surface-hydroxylated m-HfO₂(001) (7.6 OH_br/nm²), Hf atom (in ClHf; bonded to Cl, and to 4 O of the surface) of the adsorbed product of the step O-H* + (O)2HfCl2* → (O)3HfCl* + HCl (earlier: HfCl4 binds at O-H and loses Cl as HCl, then the grafted group loses Cl as HCl to another O-H), θ = 0.95 nm⁻² | HSE06 ΔSCF on r2SCAN+rVV10 geometries (remark: not checked against measurements; the product may have lower forms; less sure for a transition metal in a compound) | Hf 4f7/2 binding energy shift relative to Hf bonded to 4 Cl in gas-phase HfCl₄ -3.23 eV
clean (0001) surface of ruthenium, band of the rock of CH3 bonded to C (the 3rd highest in wavenumber of 4 such; 2 modes per cell) at the reacting site after the step ZnEt2 → ZnEt* + Et*, in-plane cell area of 1.0 nm² | rev-vdW-DF2 (remark: such values missed their lab check in r2SCAN+rVV10; the product may have lower forms) | intensity-weighted average harmonic wavenumber 971 1/cm
vitreous Y₂Si₂O₇, one He atom, at one cell's bottleneck, in a ring of 2 Y, 2 Si and 4 O atoms, centred 1.42 Å from the nearest atom of the undisturbed glass, closest contact He to O 2.04 Å | transition-state theory on r2SCAN+rVV10 (remark: not checked against measurements; a learned potential made the glass; bonds of the glass change; uncertain by an order of magnitude or more; a real film may be far more permeable) | log₁₀[P/(mol m⁻¹ s⁻¹ Pa⁻¹)] (that cell, dilute gas, 25 °C) -37.3 | log₁₀[P/(mol m⁻¹ s⁻¹ Pa⁻¹)] (that cell, dilute gas, 200 °C) -28.5 | log₁₀[P/(mol m⁻¹ s⁻¹ Pa⁻¹)] (that cell, dilute gas, 400 °C) -24.0 | log₁₀[P/(mol m⁻¹ s⁻¹ Pa⁻¹)] (that cell, dilute gas, 900 °C) -19.5
theta-aluminium oxide, F(O)-V(O) pair, charge 0, spin 1/2, on the O site with 3 Al at a mean 1.83 Å and the O site with 3 Al at a mean 1.79 Å, about C1 symmetry, nucleus: O with 4 Al at 1.79 to 2.04 Å, 3.06 Å from the atom with the most spin | HSE06 | principal component of A(¹⁷O) with the smallest absolute value -56.6 MHz | ¹⁷O HFC principal value Aii (second largest in magnitude) -56.8 MHz | largest-magnitude principal value of the ¹⁷O hyperfine tensor -74.9 MHz | core correction A1c to the ¹⁷O Fermi-contact hyperfine coupling 3.84 MHz